Simulation summary

formula & system & theory & remark & O-Hf bond length (min) [Å] & longest O–Hf bond length [Å] \\
\hline
bare monoclinic HfO2(001) & surface O atom (bonded to 4 Hf; 2.8 Å below the adsorbate-free surface's top heavy atom) beside reacted SiH(NMe2)3 (split into C4H13N2Si (on Hf and O) and C2H6N (on Hf)), coverage 0.95 per nm² & r2SCAN+rVV10 & the surface is metastable, as it has a lower form; other products may be lower & 2.07 & 2.43 \\